Simulation summary

Calculations on the (010) facet of monoclinic potassium cyanide in Cc (8.7 Å thick) with r²SCAN (remark: doubtful: it includes the strain energy of another functional's geometry) yield a surface energy of 0.22 J/m². Calculations on the (001) surface of Ca4PtAu in C2/c (10.9 Å film) with GGA-PBEsol yield a calculated band gap of 0.00 eV. Calculations on the (110) surface of BaPdTe in I41md (11.4 Å film) with r²SCAN yield an ionization potential of 3.40 eV. With SG4, we obtain for orthorhombic La5Co2Sn in Fmmm a density of states within about 0.4 eV of the Fermi level of 1.010 states/eV per atom. With PET-OMat-S (machine-learned potential), we obtain for V_Hf× in cubic HfMn4Al in F-43m (24-atom supercell, referenced to the pure elements) a formation energy of 4.17 eV. With GGA-PBEsol, we obtain for Ga_In (site 1 of 5) in monoclinic In5Al2Sb7 in Cm (1/15 substitution) a substitution energy of -0.08 eV. With r²SCAN, we obtain for orthorhombic PtCu5Zn6 in Immm (remark: doubtful: it relaxed to a cell whose proportions differ from the given one's by over 8%) a volume of 12.8 Å³ per atom. Calculations on rhombohedral BeZn3Se4 in R3m with HSE06 yield a lattice constant a of 3.935 Å, a lattice constant c of 38.70 Å, a density of 5.000 g/cm³, a mean distance to the nearest neighbour of 2.374 Å and a shortest distance between two atoms of 2.217 Å. Calculations on monoclinic Fe2Co3Pd2 in C2/m with GGA-PBEsol yield a density of 9.892 g/cm³, a mean distance to the nearest neighbour of 2.498 Å, a lattice constant a of 8.140 Å, a lattice constant b of 3.634 Å, a lattice constant c of 5.752 Å and a β of the conventional cell of 98.39 °. With LDA, we obtain for the (110) facet of cubic CuInSn in F-43m (8.9 Å thick) (remark: doubtful) a work function of 4.34 eV. Calculations on the (10-10) surface of YScIr in P-62m (6.1 Å film) with r²SCAN yield a work function of 3.04 eV. With LDA, we obtain for Sb_P in hexagonal thallium(I) orthophosphate in P63 (1/4 substitution) (remark: doubtful: it includes the strain energy of another functional's geometry) a substitution energy of 5.14 eV. Calculations on V_Ir× (next to 8 Ir and 4 Ni) in tetragonal Ir3Ni4 in I4/mmm (35-site supercell) with GGA-PBEsol yield a mean outward shift of the defect site's first shell of neighbours of -0.048 Å and a largest shift of a host atom of 0.079 Å. Calculations on a neutral Sr vacancy (8-fold site) in Sr4Hf3TiO12 in P-1 (40-atom cell, from the pure elements) with MACE-MPA-0 (machine-learned potential) yield a formation energy of 7.35 eV. Calculations on a sheet of Mo2S2SeTe with TASK (remark: doubtful) yield an electron affinity of 3.57 eV. With HISS, we obtain for the (10-10) facet of rhombohedral MgHf2Pt4Zn in R-3m (3.9 Å thick) a density of states within about 0.2 eV of the Fermi level of 0.341 states/eV per atom. Calculations on Ta_Cu in L12 AuCu3 in Pm-3m (1/24 substitution) with r²SCAN yield a density of states within about 0.4 eV of the Fermi level of 0.368 states/eV per atom. Calculations on tetragonal HfVTa4Si4 in P4/m with GGA-PBEsol yield a formation energy of -0.63 eV per atom. Calculations on V_Si× in monoclinic BaAg2SiSe2Te2 in C2 (32-atom supercell, referenced to the pure elements) with r2SCAN+SOC (remark: doubtful: it includes the strain energy of another functional's geometry) yield a formation energy of 2.46 eV. Calculations on Fe_Si in HP3-silicon disulfide (25% Fe doping) with CAM-B3LYP (remark: doubtful) yield a calculated widest gap near the Fermi level of 2.981 eV. With r²SCAN, we obtain for Cl_i× in tetragonal Cs3MnCl5 in I4/mcm (36-site supercell) a net spin moment of the cell of 19 μB and a largest spin moment on one atom of 4.377 μB. Calculations on the (001) surface of Au2Ag3Zn6 in C2/m (10.0 Å film) with PET-OMat-S (machine-learned potential) yield a surface energy of 0.68 J/m². Calculations on tetragonal Pt2Pd in I4/mmm with GGA-PBEsol yield a density of states within about 0.4 eV of the Fermi level of 1.553 states/eV per atom. With HSE06, we obtain for the (100) surface of In5PAs4 in I4/mmm (6.0 Å film) a density of states within about 0.2 eV of the Fermi level of 0.531 states/eV per atom.